DFT results

| compound | space group | case | functional | remark | result |
|---|---|---|---|---|---|
| TiPtSi2 | #31 | - | PBEsol | - | density of electronic states g(E) within roughly 0.2 eV on either side of the Fermi level 0.430 states/eV per atom |
| W2AlN | #194 | - | PBE | - | density of electronic states g(E) within roughly 0.2 eV on either side of the Fermi level 0.511 states/eV per atom |
| Sr2VO4 | - | film, in (001) orientation,, about 13 Å thick, with Ba for the outermost Sr | r²SCAN | - | density of electronic states g(E) within roughly 0.2 eV on either side of the Fermi level 0.280 states/eV per atom; DOS spin polarization near E_F 95.31 %; largest on-site spin moment 0.783 μ_B |
| InPb4Te5 (100) surface | #139 | 9.0 Å film | PBE | - | density of electronic states g(E) within roughly 0.2 eV on either side of the Fermi level 0.118 states/eV per atom |
| TiPdGe | P-62m | (10-10) surface, 18.9 Å film | PBEsol | - | density of electronic states g(E) within roughly 0.2 eV on either side of the Fermi level 0.519 states/eV per atom |
| ordered NiGe0.5Si0.5 (010) surface | #11 | 8.4 Å film | PBEsol | - | density of electronic states g(E) within roughly 0.2 eV on either side of the Fermi level 0.412 states/eV per atom |
| orthorhombic MnP (001) surface | #62 | 8.8 Å film | PBE | - | density of electronic states g(E) within roughly 0.2 eV on either side of the Fermi level 0.633 states/eV per atom; DOS spin polarization near E_F -37.83 %; largest on-site spin moment 2.256 μ_B |
| Ti | - | film, in (0001) orientation,, about 12 Å thick, with Al for the outermost Ti | PBEsol+SOC | - | density of electronic states g(E) within roughly 0.2 eV on either side of the Fermi level 0.725 states/eV per atom |
| MoFeP (010) surface | #62 | 7.3 Å film | optB88-vdW | doubtful | density of electronic states g(E) within roughly 0.2 eV on either side of the Fermi level 1.097 states/eV per atom |
| MoGeC2 (11-20) surface | #156 | 8.0 Å film | r²SCAN | - | density of electronic states g(E) within roughly 0.2 eV on either side of the Fermi level 0.290 states/eV per atom |
| Ge (0001) surface | #194 | 7.4 Å film | revPBE | - | density of electronic states g(E) within roughly 0.2 eV on either side of the Fermi level 0.478 states/eV per atom |
| NbWMo2 (010) surface | #65 | 9.0 Å film | PBEsol | - | density of electronic states g(E) within roughly 0.2 eV on either side of the Fermi level 0.762 states/eV per atom |